Simulation summary

We ran HSE06 on CsCuTiSe3 (P2_1/m, no. 11) and found that its median of the optical transition energies is 4.049 eV. When the (001) RhPt2Bi4 surface (C2/m, no. 12) (thickness t = 6.1 Å) is calculated with r2SCAN, the WF is 4.02 eV. We ran PBEsol on RaBiSbO6 (C2, no. 5) and found that its energy relative to the composition-weighted average of RaBi2O6 and RaSb2O6 in their P-31m forms is 2.869 meV atom⁻¹. We ran PBEsol on WCoPt (Imm2, no. 44) (remark: without LO-TO splitting) and found that its highest phonon wavenumber at q = 0 (without LO–TO splitting) is 233 cm⁻¹. We ran LDA on YIrO5 (C2/c, no. 15) and found that its D(E) averaged from about 0.4 eV below to about 0.4 eV above E_F is 0.626 states/eV per atom. When a neutral N vacancy (next to 1 Mo, 4 Ti and 1 Zr) in Zr2Ti4MoN7 (P-1, no. 2) (42-atom supercell, referenced to the pure elements) is calculated with PBEsol, the formation enthalpy is 2.52 eV. We ran HSE06 on SrSiVBiO8 (P3, no. 143) and found that its atomic volume is 13.5 Å3/atom. When Ir at the Y position in yttrium hexaboride (Pm-3m, no. 221) (sublattice concentration 1/4) is calculated with optB88-vdW, the D(E) averaged from about 0.4 eV below to about 0.4 eV above E_F is 0.141 states/eV per atom. When the (11-20) Mg4Ag3Sn surface (R-3m, no. 166) (thickness t = 7.1 Å) is calculated with LDA, the theoretical electronic band gap is 0.00 eV. We ran HSE06 on the (10-10) Y3NiAl3Ge2 surface (P-62m, no. 189) (thickness t = 11.9 Å) and found that its D(E) averaged from about 0.2 eV below to about 0.2 eV above E_F is 0.203 states/eV per atom. We ran PBEsol on the (100) surface of BaAuZnGa2 (I-4m2) (6.9 Å film) and found that its D(E) averaged from about 0.2 eV below to about 0.2 eV above E_F is 0.622 states/eV per atom. When the (100) surface of Pd5Au7 (C2/m) (19.3 Å film) is calculated with r2SCAN+SOC, the theoretical electronic band gap is 0.00 eV. When a neutral Pt vacancy in YPtSi (Pnma) (24-atom cell) is calculated with TPSS, the D(E) averaged from about 0.4 eV below to about 0.4 eV above E_F is 0.447 states/eV per atom. We ran PBEsol on an ultrathin sheet of aluminum trichloride and found that its VBM depth below vacuum is 7.89 eV. We ran PBEsol on the (010) MnP-type iridium monosilicide surface (thickness t = 8.1 Å) and found that its theoretical electronic band gap is 0.00 eV. When the (11-20) Hf3O surface (P6_322, no. 182) (thickness t = 5.5 Å) is calculated with HSE06, the theoretical electronic band gap is 0.00 eV. When a (11-20)-oriented film of TaNi2P2 (thickness ≈ 15 Å, indices referred to the ordered cell) is calculated with LDA, the theoretical electronic band gap is 0.00 eV. When the (110) MgCu2SiS2Se2 surface (Fmm2, no. 42) (thickness t = 8.3 Å) is calculated with PBEsol, the theoretical minimum vertical band gap is 0.888 eV. We ran r2SCAN on Zn at the Cu position in infinite-layer CaCuO2 (sublattice concentration 1/8) and found that its substitution energy E_sub is -0.95 eV. When the (110) K2Pd2CoS4 surface (Fmmm, no. 69) (thickness t = 7.9 Å) is calculated with HSE06 (remark: doubtful), the electron affinity is 4.47 eV. When Mo2WPt6Cu3 (Cmmm, no. 65) is calculated with EAM (force field), the Voigt–Reuss–Hill shear modulus is 46.19 GPa, the Hill Young's modulus E_H is 128.4 GPa, the highest zone-center phonon frequency of the computed cell is 205.1 cm⁻¹, the energy relative to the composition-weighted average of WPt2Cu and MoPt2Cu in their P4/mmm forms is -0.140 meV atom⁻¹, the ν_VRH is 0.390 and the longitudinal wave speed c_L in a polycrystal is 3.928 km/s. When Ag at the Cu position in CuAu-ordered copper indium disulfide (P-4m2, no. 115) (with 12.5% silver) is calculated with r2SCAN-L, the theoretical E_gap (HOMO-LUMO) is 0.186 eV. When the (101) surface of ZrCd (P4/nmm) (8.7 Å film) is calculated with r2SCAN+SOC, the WF is 3.65 eV. When NbW2CrN2 (P4mm) is calculated with PBEsol, the unit-cell edge length a is 3.036 angstrom, the c is 7.615 angstrom, the crystal density is 12.79 g/cc, the average nearest-neighbour interatomic distance is 2.081 angstrom and the mean nearest-neighbour (NN) separation for tungsten is 2.075 angstrom. When the (001) Fe2Al3 surface (I4/mmm, no. 139) (thickness t = 7.1 Å) is calculated with LDA, the magnetization M is 0.00 μB/atom. We ran PET-MAD-S 1.6 (machine-learned potential) on ZrNb2Mo2 (Cmcm, no. 63) and found that its enthalpy of formation is -0.04 eV atom⁻¹. We ran PBEsol on the (010) Sn2STe surface (Pmc2_1, no. 26) (thickness t = 9.2 Å) and found that its VBM depth below vacuum is 4.87 eV. We ran PBEsol on the (11-20) Ga3AlP3Sb surface (R3m, no. 160) (thickness t = 4.0 Å) and found that its electron affinity is 3.76 eV. When Cu at the Ni position (site 3 of 4) in Fe6PtPdNi4 (P4mm, no. 99) (with 25% copper) is calculated with PBEsol, the D(E) averaged from about 0.4 eV below to about 0.4 eV above E_F is 0.808 states/eV per atom, the spin polarization near the Fermi level is -45.28 %, the total magnetic moment per cell is 18.59 μB and the maximum local spin moment is 2.754 μB. We ran r2SCAN on MgBe2Te3 (Cc, no. 9) and found that its effective mass of electrons is 0.36 m0. When LiAg3ZrSe4 (P-43m, no. 215) is calculated with LAK (remark: doubtful: it includes the strain energy of another functional's geometry), the enthalpy of formation is -0.80 eV atom⁻¹. When NiSbAs (Pmn21) is calculated with MACE-MPA-0 (machine-learned potential) (remark: without LO-TO splitting), the highest phonon wavenumber at q = 0 (without LO–TO splitting) is 251 cm⁻¹.